Calculated properties

MoV3O8 (C2/m) / GGA-PBEsol / volume 10.0 Å³/atom
TiSi2O6 (C222), +0.75% biaxial strain in the (001) plane / MACE-MPA-0 (machine-learned potential) / volume 16.0 Å³/atom
CSi$_{4}$Sn (P3m1) / GGA-PBEsol / volume 18.4 Å³/atom
Pb$_{4}$SeSnTe$_{4}$ (Imm2) / PET-OMat-S (machine-learned potential) / volume 33.9 Å³/atom
OSTi$_{2}$ (Imm2), -1% [100] uniaxial strain / GGA-PBEsol / volume 12.1 Å³/atom
InNiPd$_{2}$ (F-43m), 4 GPa / PET-OMAD-S (machine-learned potential) / volume 14.4 Å³/atom
L12 NbRu3 (Pm-3m), at 10 GPa / MACE-MPA-0 (machine-learned potential) / volume 14.5 Å³/atom
Li$_{2}$NbO$_{6}$Ta (R3) / GGA-PBEsol / volume 10.5 Å³/atom